r2SCAN+rVV10//rev-vdW-DF2 predicts that H transfer to the surface, AlH2(N(CH3)3)* → AlH(N(CH3)3)* + H*, on Cu(111) (remark: the same calculation in rev-vdW-DF2 missed its lab check) has a reaction barrier measured from the adsorbed reactant of 0.12 eV.
rev-vdW-DF2//r2SCAN+rVV10 gives the ligand transfer Cl* + Zn(C2H5)2 → C2H5* + ZnCl(C2H5), which hands C2H5 to a top Co atom (originally bonded to 5 Cl) on CoCl2(10-14) facet (1.49 nm² surface cell) (remark: r2SCAN+rVV10 missed its lab check on barriers; a lower path may exist; a spin crossing wasn't calculated; its electronic state is in doubt) an ETS − E_products(ads) of 1.13 eV and an overall barrier including desorption (largest rise from any state to a later one) of 1.00 eV.
PBE0-D3(BJ)//ωB97X-D3(BJ) gives the gas-phase ion-pair formation e⁻ + GaMe(tBu) → Ga(tBu)⁺ + CH3⁻ + e⁻ (remark: not checked against measurements) a thermodynamic threshold (T = 0 K) of 8.24 eV.
vdW-DF2 gives CoCp(CO)2 adsorbed on TiN(111), with a full layer of O in the places of the next N (adsorbed as the whole molecule, 1.08 per square nanometre) (remark: not checked against measurements; an idealized termination) a ΔE_ads (negative means binding) of -0.58 eV.
dielectric-dependent range-separated hybrid r2SCAN predicts that an adatom of Zr on free-standing monolayer 2H-WS2 (remark: the same atoms are lower as another defect; a charge is only barely stable; such values missed their lab check) has a (0/−) acceptor level above the valence band of 2.84 eV, a (0/−) acceptor level below the conduction band of 0.09 eV and a position of the 0/-1 defect transition level relative to E_vac of -3.59 eV.
rev-vdW-DF2//r2SCAN+rVV10 gives the etch step NF3(g) → F (on 1 Al) + NF2 (on 1 O) (NF3 breaking its N-F bond) on clean α-Al2O3(0001) (1.37 nm² surface cell) (remark: not checked against measurements) a binding energy of the reactant on the surface before reaction (negative if bound) of -0.46 eV and a ΔE_rxn (separated reactants → product) of -1.76 eV.
HSE06 + transition-state theory with r2SCAN prefactors predicts that interstitial H in non-crystalline Ga-Zn oxide of metal ratio Ga:Zn = 2:1 (realization no. 8 of the 168-atom cell) (remark: a learned potential made the glass; the activation energy is too high, to judge by measurements) has a log10 of the defect diffusion coefficient in cm²/s at 100 °C, with the Fermi level at the CBM and trapping at charge -1 of -18.1, a log10 of the defect diffusion coefficient in cm²/s at 200 °C, with the Fermi level at the CBM and trapping at charge -1 of -14.7, a log10 of the defect diffusion coefficient in cm²/s at 300 °C, with the Fermi level at the CBM and trapping at charge -1 of -12.5 and a log10 of the defect diffusion coefficient in cm²/s at 400 °C, with the Fermi level at the CBM and trapping at charge -1 of -11.0.
r2SCAN+rVV10 gives Ruddlesden-Popper Sr2TiO4 with 1 Pb for Sr in 4 formula units (stress-free, space group Cm, the ideal Ruddlesden-Popper cell's axes a ≤ b) (remark: not checked against measurements; the cell is polar, so this may be a frozen ferroelectric's response; includes local shifts around the defects) an ionic polarisation using formal charges of 4.7 μC/cm².
scalar-relativistic MP2 predicts that a free pair of neutral cobalt and tantalum atoms (lowest state found, referenced to the free atoms) (remark: not checked against measurements; lacks spin-orbit coupling, which matters here; far from CCSD(T), as second order isn't enough) has a two-body interaction energy at 1.2 Å separation of 36.27 eV, a two-body interaction energy at 1.3 Å separation of 17.27 eV, a two-body interaction energy at 1.4 Å separation of 6.092 eV, a two-body interaction energy at 1.5 Å separation of 0.003 eV and a two-body interaction energy at 1.6 Å separation of -3.494 eV.
r2SCAN molecular dynamics gives the recoil ejection of Si(OH) from the surface of Si(100)-(2×1), with one OH and one H on each dimer, and every OH on the same side of the row (COM kick to Si(OH) along the outward normal, E_recoil = 8.674 eV, 3 Si-Si bonds to slab, group's Si at depth 2.04 Å from topmost atom, A_cell = 1.18 nm², T = 0 K, one run) an E_kin,⊥(Si(OH)) at t = 101.46 fs of 0.98 eV and an E_kin,⊥(Si(OH)) at t = 127.64 fs of 0.70 eV.
r2SCAN+rVV10//rev-vdW-DF2 gives the sublimation In2(C6H14NO)2(Me)4(s) → In2(C6H14NO)2(Me)4(g) (C6H14NO has SMILES CNCC(C)(C)C[O-]) (hypothetical molecular crystal, P21/c, primitive cell containing 2 f.u., structure prototype: the Al analog) (remark: the same calculation in rev-vdW-DF2 missed its lab check on differences between like compounds) an electronic sublimation energy (no vibrational corrections) of 146.7 kJ mol⁻¹ and an enthalpy of sublimation at 298 K, estimated as the static sublimation energy minus 2RT of 141.7 kJ mol⁻¹.
PBE0-D3(BJ)/SMD//B3LYP-D4 with no outer waters and a literature proton hydration energy predicts that the [Co(OH)2(H2O)4]⁺/⁰ couple in water (remark: the same calculation in ωB97M-V/SMD missed its lab check; the method's mean absolute error on like measurements is 0.38 V) has an E⁰ vs. standard hydrogen electrode of 1.23 V.
LAK on r2SCAN geometries gives a Ga atom (neighbours O at 1.82, 1.86 and 1.89 Å; nearest metal Ga at 3.19 Å; 1.73 Å from the defect) with the most spin in its sphere at an O vacancy (charge +1; the missing O was bonded to 1 In, 1 Ga and 1 Zn; nearest metals Ga at 1.7 Å, Zn at 2.1 Å, In at 2.4 Å, Zn at 3.0 Å and Ga at 3.5 Å) in glassy InGaZnO4 (remark: not checked against measurements; a learned potential made the glass; the isotropic part lacks core polarization; this form is never the stable one in HSE06) a ⁶⁹Ga isotropic HFC constant of 2194 MHz, a ⁶⁹Ga principal HFCC (smallest in magnitude) of 2116 MHz, an intermediate-magnitude ⁶⁹Ga A-tensor principal component of 2117 MHz and a ⁶⁹Ga hyperfine principal value (largest in magnitude) of 2348 MHz.
RPBE gives the Σ49 (853)[-111] symmetric tilt grain boundary in bcc Mo (remark: the same calculation in r2SCAN missed its lab check) a grain-boundary energy, γGB of 1.756 J m-2.
r2SCAN+rVV10 predicts that a free-standing (010) film of 6 cation layers cut from monoclinic (P21/c) HfO2 (bare) (remark: this method missed its lab check) has a percent change in the distance between cation planes 1 and 2 with respect to the bulk (counting inward from each surface and averaging the two) of -8.2 %, a percent change in the distance between cation planes 2 and 3 with respect to the bulk (counting inward from each surface and averaging the two) of 2.0 % and a percent change in the distance between cation planes 3 and 4 with respect to the bulk (counting inward from each surface and averaging the two) of -0.8 %.
rev-vdW-DF2//r2SCAN+rVV10 gives AlMe3 adsorbed on Si0.5Ge0.5(100)-(2×1), with one Cl on each dimer atom (coverage 0.82 per nm², intact) (remark: not checked against measurements; one random arrangement of the alloy; at best metastable, as a reacted form is lower in r2SCAN+rVV10) an adsorption energy relative to half a TMA dimer in the gas phase of 0.07 eV.
ωB97M-V//ωB97X-D3(BJ) gives the gas-phase ion-pair formation e⁻ + Mg(iPr-amd) → Mg⁺ + iPr-amd⁻ + e⁻ (iPr-amd: N,N'-diisopropylacetamidinato) (remark: not checked against measurements) a thermodynamic threshold (T = 0 K) of 8.08 eV.
PBEsol ΔSCF on HSE06 geometries predicts that an Al atom (bonded to 1 H at 1.76 Å and 4 N at 1.93 to 2.00 Å; bonded to the added H; 0.9 Å into the Al0.25Ga0.75N from the interface at the N face (000-1) of GaN) at interstitial H (charge -1; 0.3 Å into the Al0.25Ga0.75N from the interface at the N face (000-1) of GaN) in a stack of pseudomorphic Al0.25Ga0.75N layer on a GaN(0001) substrate (remark: atoms' shifts narrowly missed their lab check; one small model of the interface; the alloy is an ordered stand-in; the frozen core made Al's shifts 12% off in test molecules) has a shift in the aluminum 2p core-electron binding energy from its mean inside the pristine Al0.25Ga0.75N of -0.63 eV, an initial-state contribution to the Al 2p core-level shift relative to the mean line position inside defect-free Al0.25Ga0.75N of -0.54 eV and an Al 2p final-state shift vs. the average peak position in the interior of the pristine Al0.25Ga0.75N of -0.09 eV.
r2SCAN ΔSCF on r2SCAN+rVV10 geometries gives a surface O atom (bonded to H and Si, and to Mo of the adsorbate; donating an H bond to O; 0.3 Å below the adsorbate-free surface's top heavy atom) beside intact adsorbed MoOCl4 on α-cristobalite SiO2 (101) with silanol number αOH = 4.9 nm⁻² (single silanols) (coverage = 0.61/nm2) (remark: its lab check passed, but had no case like this) an O 1s core-level binding energy (CLBE, from the surface's pre-adsorption vacuum level, aligned to one measured peak) of 538.71 eV, an oxygen 1s core-electron binding energy shift (ΔCEBE) from the same level in the substrate of 0.74 eV, an initial-state part of BE(O 1s) − BE(substrate O 1s) of 0.73 eV and a final-state (screening) contribution to the O 1s binding energy shift from the substrate line of 0.01 eV.
r2SCAN+rVV10//rev-vdW-DF2 gives the carbon-depositing step CCO* → CO* + C* on the (0001) face of ruthenium (remark: the same calculation in rev-vdW-DF2 missed its lab check) a reaction barrier measured from the adsorbed reactant of 0.31 eV.
HSE predicts that V_O defect in the interface region of a-HfO2 on a-In3GaZn2O8 (1.6 Å from interface 2 in a-In3GaZn2O8, coordinated by 1 Hf, 2 In and 1 Zn, EF at the a-In3GaZn2O8 VBM, chemical potential referenced to O2 molecules) (remark: one site in one model; includes a wider rearrangement of the stack; a lower structure may be missing; not checked against measurements) has a defect formation energy in charge state +2 of -1.81 eV.
RPBE//rev-vdW-DF2 predicts that the reaction Ni(iPr-dad)2(g) + 2 SiH3CH3(g) → NiSi2(s) + 8/3 CH3C(CH2)NH2(g) + 4/3 CH2CNH(g) + 11/3 C2H4(g) + 10/3 H2(g) (iPr-dad: 1,4-diisopropyl-1,4-diazabutadiene) (remark: this method missed its lab check, putting depositions too far uphill) has an electronic reaction energy ΔEr of 3.42 eV, a ΔrG at 200 °C, pi = 1 bar for every gas of -3.23 eV, a ΔrG at 300 °C, pi = 1 bar for every gas of -4.48 eV and a ΔrG at 400 °C, pi = 1 bar for every gas of -5.73 eV.
r2SCAN-D4//ωB97X-D3(BJ) gives electron-impact ion-pair formation from gas-phase TaF5(CO) producing TaF5⁻ and CO⁺ (remark: not checked against measurements) a thermodynamic threshold (T = 0 K) of 13.21 eV.
HSE predicts that interstitial W inside the layer of free-standing Janus 2H-WSSe monolayer (remark: the same atoms are lower as another defect; such sites, shapes and spins missed their lab check) has a total spin magnetisation (q = +1) of 1 μ_B, a total spin magnetisation (q = 0) of 0.0 μ_B and a total spin magnetisation (q = -2) of 0.0 μ_B.